At the DD-PBE0 on HSE06 geometries level, the (F$_{\mathrm{i}}$–H$_{\mathrm{i}}$) defect complex in alpha-quartz SiO$_2$ (charge -1, spin 1/2, about C1 symmetry, nucleus: F with 1 Si at 1.70 Å, part of the defect, 2.55 Å from the atom with the most spin) (remark: this charge is never the stable one) shows an a$_{iso}$(¹⁹F) of 12.8 MHz, an anisotropic ¹⁹F hyperfine constant b (A∥ = a + 2b) of 20.0 MHz and a net spin within the atom's Voronoi cell of 0.008 electrons.

According to HSE06+rVV10 on r²SCAN+rVV10 geometries, single Hf atom on freestanding h-BN monolayer with a 21.8° tilt grain boundary of pentagon-heptagon (5-7) pairs containing B-B bonds (remark: the same calculation in r2SCAN+rVV10 missed its lab check; an electronic state is unsure) has a transition-state energy for penetration relative to the free atom of 1.20 eV and a relative energy of the pass-through transition state (zero: adatom on pristine sheet) of 1.98 eV.

According to ωB97X-D3(BJ), gaseous Ru(SiH3)Cp has a dipole moment of 4.28 D.

At the HSE06-D3(BJ)//r²SCAN+rVV10 level, the reaction Br* + H* → HBr(g) (recombinative desorption) at the two atoms of one dimer (Si-Br and Si-H) on otherwise unpassivated Si(001)-(2×1) (cell cross-section 2.36 nm² parallel to the surface) (remark: r2SCAN+rVV10 missed its lab check on barriers; a lower path may exist; no saddle was found) shows an activation energy barrier (E$_a$) of 2.97 eV.

According to r²SCAN + a Boltzmann size-effect model, δ-Al$_3$Pd$_2$ (P$\bar{3}$m1) ((0001) single crystal, in-plane transport perpendicular to [11$\bar{2}$0], fully diffuse surface scattering (p = 0)) (remark: not checked against measurements; its bulk resistivity comes from a calculation that missed its lab check) has a resistivity of a 5 nm wide square wire at 295 K of 28.7 μΩ-cm, a resistivity of a 10 nm wide square wire at 295 K of 17.2 μΩ-cm and a resistivity of a 20 nm wide square wire at 295 K of 11.3 μΩ-cm.

At the LAK on r²SCAN geometries level, a Zn atom (bonded to 6 O; to 4 O without the defect; 3.49 Å from the defect) at an O vacancy (charge 0; the missing O was bonded to 1 In, 1 Ga and 2 Zn; nearest metals In at 1.6 Å, Zn at 1.8 Å, Ga at 2.3 Å, Zn at 2.8 Å and Ga at 3.4 Å) in InGaZnO$_4$ quenched into the amorphous state at 270 K ps⁻¹ (remark: such values missed their lab check; a learned potential made the glass) shows an electric quadrupole interaction constant C_Q(⁶⁷Zn) of -22.7 MHz.

According to HSE, the point defect V$_{\mathrm{Si}}$ in 4H-SiC (ground-state configuration in each charge state) (remark: not checked against measurements) has a lowest eigenvalue of the elastic dipole tensor in charge state -1, with the Fermi level at the VBM (positive for lattice expansion) of 2.3 eV, an intermediate principal value of the elastic dipole tensor (positive = expansive) for charge state -1, Fermi level at the VBM of 2.3 eV and a highest principal component of the elastic dipole tensor, P$_{max}$ (charge state -1, Fermi level at the valence band maximum, positive for expansion of the host) of 6.0 eV.

According to RPBE on r²SCAN geometries, the point defect Ru$_{\mathrm{C}}$ in WC (P$\bar{6}$m2) (remark: not checked against measurements) has a solution energy of Ru relative to bulk Ru and diamond of 7.56 eV.

According to r²SCAN, an O vacancy with two H inside, in amorphous GaZnO (cation ratio Ga:Zn = 2:1) (E$_F$ − E$_{CBM}$ = 0, vs. ½O$_2$ and ½H$_2$) (remark: a learned potential made the glass; not checked against measurements) has a σ(E$_f$) over sites, q = +2 of 0.55 eV and a σ(E$_f$) over sites, q = 0 of 0.24 eV.

At the PBEsol at r²SCAN's lattice level, C on N's site next to S on N's site in BN (F-43m) (charge +1, Cs symmetry) shows an average C–B bond length (3 bonds of the defect C, 96-site supercell, single k-point) of 1.572 Å.

According to r²SCAN-D4//ωB97X-D3(BJ), electron-impact ion-pair formation from gas-phase WF$_2$Cl$_4$ giving WFCl$_4$⁺ and F⁻ (remark: not checked against measurements) has a thermodynamic threshold energy at 0 K of 9.39 eV.

According to LAK on r²SCAN geometries, an O atom (bonded to 2 Ga and 1 Zn; to 1 In, 2 Ga and 1 Zn without the defect; 2.89 Å from the defect) at interstitial H (charge +1; as a hydroxyl; nearest metals Zn at 2.3 Å, In at 2.4 Å, Ga at 2.5 Å, Zn at 2.7 Å and In at 3.0 Å) in amorphous indium gallium zinc oxide with an atomic ratio of In:Ga:Zn = 4:2:3 (remark: such values missed their lab check; a learned potential made the glass; includes a lasting rearrangement of the glass) has an oxygen-17 quadrupolar coupling C_Q of 2.93 MHz.

At the transition-state theory on optB88-vdW//r²SCAN+rVV10 level, the reaction OH* + triazole → C2H2N3* + H2O (triazole = 1,2,4-triazole) on amorphous Al2O3 with 7.2 OH per nm² (1.11 nm² cell, gas at 10 Pa) (remark: not checked against measurements; one patch of a glass that a learned potential made; other bonds change too; the slab has a lower form) shows an Arrhenius activation energy for desorption of the gaseous product at 250 °C of 0.61 eV and a base-10 logarithm of the product desorption rate constant in s⁻¹ at 250 °C of 10.9.

At the r²SCAN+rVV10 on rescaled rev-vdW-DF2 geometries level, Rh(110) with one Rh atom 4.0 Å below the surface replaced by O (optimized geometry has O off its nominal site) (remark: the same calculation in rev-vdW-DF2 missed its lab check on pure metals) shows an E$_{sub}$ (O from H$_2$O(g) − H$_2$(g), Rh to Rh(s)) of 3.53 eV and a segregation energy E$_{seg}$ with respect to the same type of site at a depth of 5.2 Å (negative if this site is favoured) of 0.03 eV.

At the optB88-vdW//rev-vdW-DF2 level, the (201) CoSi surface (P2$_1$3) (outer planes as cut: Co/Co/Co/Co at depths of 0.0/0.2/0.6/0.7 Å) (remark: not checked against measurements) shows an E$_{surf}$ (at mid-range chemical potentials) of 3.0 J/m2.

According to PBEsol ΔSCF on r²SCAN geometries, the (B$_{\mathrm{Al}}$–O$_{\mathrm{N}}$) defect complex in wurtzite AlN (charge +1, atom: O with 3 Al at 1.83 to 1.84 Å, part of the defect) (remark: such values missed their lab check) has a ΔE$_B$(O 1s) relative to O_N (q = +1) of -1.15 eV.

According to scalar-relativistic r²SCAN, an isolated pair of neutral N and Te atoms (lowest electronic state found, the interaction energy over the bare nuclei's repulsion) (remark: not checked against measurements) has a ratio of the interatomic potential to the unscreened nuclear Coulomb repulsion at 1 Å of 0.0127, a ratio of the interatomic potential to the unscreened nuclear Coulomb repulsion at 1.1 Å of 0.00846, a ratio of the interatomic potential to the unscreened nuclear Coulomb repulsion at 1.2 Å of 0.00526, a ratio of the interatomic potential to the unscreened nuclear Coulomb repulsion at 1.3 Å of 0.00296, a ratio of the interatomic potential to the unscreened nuclear Coulomb repulsion at 1.4 Å of 0.00137 and a ratio of the interatomic potential to the unscreened nuclear Coulomb repulsion at 1.5 Å of 0.000305.

At the RPBE//rev-vdW-DF2 level, an adlayer of NH on the Si-terminated (110) surface of Mo$_5$Si$_3$ (1.01 nm² of surface per periodic cell) (remark: not checked against measurements; the surface itself rearranges) shows a mean formation energy per adsorbate at 11.9 per nm², against NH$_3$(g) and H$_2$(g) of 0.20 eV, a mean formation energy per adsorbate at 13.9 per nm², against NH$_3$(g) and H$_2$(g) of 0.33 eV and a mean formation energy per adsorbate at 16.9 per nm², against NH$_3$(g) and H$_2$(g) of 0.46 eV.

At the r²SCAN ΔSCF on r²SCAN+rVV10 geometries level, a C atom (bonded to 2 H, C and S) of intact adsorbed BuSH on hydroxylated ($\bar{1}$11) surface of monoclinic HfO$_2$ with 2.3 terminal and 2.3 bridging OH groups per nm² (0.76 nm⁻² coverage) (remark: its lab check passed, but had no case like this) shows a C 1s BE (vs. E$_{vac}$ of the adsorbate-free surface, one-point calibration to experiment) of 290.51 eV.

According to ωB97M-V//ωB97X-D3(BJ), gaseous Rh(chd) (name: (1,3-cyclohexadiene)rhodium) (remark: not checked against measurements) has a vertical IE of 5.93 eV, an adiabatic ionization energy of 5.81 eV, a VEA of 0.22 eV, an electron affinity (adiabatic) of 0.29 eV and an anion vertical electron detachment energy (VEDE) of 0.30 eV.

At the r²SCAN+rVV10//rev-vdW-DF2 level, CHCCHCO adsorbed on Ru(10-11) (remark: the same calculation in rev-vdW-DF2 missed its lab check on binding energies) shows a Gibbs free energy change on adsorption (harmonic) at 200 °C and 10 Pa of -4.22 eV, a Gibbs free energy change on adsorption (harmonic) at 300 °C and 10 Pa of -3.89 eV and a Gibbs free energy change on adsorption (harmonic) at 400 °C and 10 Pa of -3.57 eV.

According to RPBE//rev-vdW-DF2, CH4 adsorbed on Al/Sc-terminated Al3Sc(111) (remark: the same calculation in rev-vdW-DF2 missed its lab check) has an adsorption energy ΔE$_{ads}$ (exothermic negative) of 0.10 eV.

According to LC-ωPBE-D3(BJ)/SMD//B3LYP-D4, the aqueous reaction Si(NHSiH$_3$)$_2$F-NHSiH$_3$ + NH$_2$O⁻ (Si–N scission, SiN_x cluster model) (explicit solvation by 3 further H2O, 1 mol dm⁻³ etchant, by an associative mechanism) (remark: this method missed its lab check) has a G$_{rel}$ of the reactant complex (RC) at 25 °C, with the infinitely separated reactants set to zero of 17.8 kJ/mol, a free energy of intermediate 1 (adduct) at 25 °C with respect to the separated reactants of -19.8 kJ/mol, a ΔG(IM2) relative to isolated reactants (adduct, T = 25 °C) of 28.4 kJ/mol, a G(TS3, Si-N breaking) − ΣG(isolated reactants) at 25 °C of 44.8 kJ/mol and a Gibbs free energy of the product complex relative to the separated reactants at 25 °C of -47.6 kJ/mol.

According to rev-vdW-DF2, AlH$_3$Cl adsorbed on CoAl(110) exposing both Al and Co atoms has a smallest bond length between Al of the adsorbate and Co of the surface of 2.46 Å, a shortest bond between an Al atom of the adsorbate and an Al atom of the surface of 2.80 Å, a smallest bond length between Cl of the adsorbate and Al of the surface of 2.55 Å, a smallest bond length between H of the adsorbate and Co of the surface of 1.53 Å, an Al–Cl bond length in the adsorbate of 2.27 Å and a longest Al–H bond in the adsorbed species of 1.96 Å.

At the transition-state theory on rev-vdW-DF2//r²SCAN+rVV10 level, the reaction MoO2Cl2 → MoOCl2* + O* at a full inhibitor layer of methanethiol (bound by MeSH → CH3S* + ½ H2; 7.8 per nm²) on Mo(110) (clean surface) (1.54 nm² surface unit cell, gas-phase pressure of 10 Pa) (remark: not checked against measurements; from a constrained structure, not a true saddle; the top may be a constrained point on the way into the layer; with estimated vibrations) shows a decadic logarithm of the reverse reaction rate constant, k in s⁻¹, at 400 °C of 4.8.

According to scalar-relativistic r²SCAN, a neutral Kr atom interacting with a neutral Ba atom in vacuum (Kr → Ba (at rest), vs. E$_{lab}$, classical scattering on the repulsive part of V(r), lowest state found) (remark: not checked against measurements) has a S$_n$(E = 161 eV) of 457 eV Å², a S$_n$(E = 483 eV) of 809 eV Å², a S$_n$(E = 1610 eV) of 1420 eV Å² and a S$_n$(E = 4831 eV) of 2230 eV Å².

At the ωB97X-D3(BJ) level, gaseous TiCl4(PMe3) (name: tetrachloro(trimethylphosphine)titanium) shows a Hirshfeld charge on Ti of 0.33 e, a Hirshfeld q$_{min}$(Cl) of -0.19 e, a Hirshfeld charge of the most positive chlorine atom of -0.15 e and a Hirshfeld charge on the trimethylphosphine ligand of 0.30 e.

According to r²SCAN+rVV10, Ta(110)-supported Ir6 cluster (non-reacted adsorption configuration) (remark: this method missed its lab check) has an energy of the heaped or upright form less the flat-lying form of 3.19 eV.

At the transition-state theory on r²SCAN+rVV10 level, the reaction Hf(NMe2)4 → C8H23HfN4* + H* (by C-H scission; Hf(NMe2)4 = tetrakis(dimethylamido)hafnium) at a full inhibitor layer of diethyl sulfide (bound by Et2S → C2H5S* + C2H5*; 2.7 per nm²), less one molecule per cell, on W(110) (clean surface) (1.48 nm² surface unit cell, gas-phase pressure of 10 Pa) (remark: not checked against measurements; an unconfirmed saddle; the inhibitors move aside, over an unknown barrier; with estimated vibrations) shows a k$_B$ T² d ln k/dT for the reaction from the adsorbed state at 250 °C of 0.37 eV, a log10(A / s⁻¹) for the reaction from the adsorbed state at 250 °C of 8.5, a common logarithm of the forward reaction rate coefficient (per second, from the adsorbed state) at 250 °C of 4.9, a decadic logarithm of the reverse reaction rate constant, k in s⁻¹, at 250 °C of 4.6 and a log10 of the probability of reaction per gas-surface collision at 250 °C of -5.8.

At the r²SCAN+rVV10 level, scandium adatom on freestanding polycrystalline-type graphene with a 21.8° tilt grain boundary of pentagon-heptagon (5-7) dislocations (adsorbed state, relaxed) (remark: this method missed its lab check) shows a d$_⊥$ from the sheet mid-plane of 1.63 Å.

At the RPBE ΔSCF on r²SCAN+rVV10 geometries level, an N atom (bonded to 3 C, and to Cu of the surface) of intact adsorbed NMe3 on bare Cu(111) (coverage 1.14 per nm²) (remark: not checked against measurements) shows a core-level N 1s binding-energy shift (relative to N bonded to 3 C in gaseous NMe3, after adding the adsorbate-free surface's work function) of -0.12 eV.

At the scalar-relativistic r²SCAN level, a neutral N atom interacting with a neutral Cs atom in vacuum (lowest electronic state found, interaction energy divided by the bare nuclear Coulomb repulsion) (remark: not checked against measurements) shows a ratio of the interatomic potential to the unscreened nuclear Coulomb repulsion at 0.2 Å of 0.256, a ratio of the interatomic potential to the unscreened nuclear Coulomb repulsion at 0.25 Å of 0.198, a ratio of the interatomic potential to the unscreened nuclear Coulomb repulsion at 0.3 Å of 0.156, a ratio of the interatomic potential to the unscreened nuclear Coulomb repulsion at 0.35 Å of 0.127, a ratio of the interatomic potential to the unscreened nuclear Coulomb repulsion at 0.4 Å of 0.105 and a ratio of the interatomic potential to the unscreened nuclear Coulomb repulsion at 0.45 Å of 0.0863.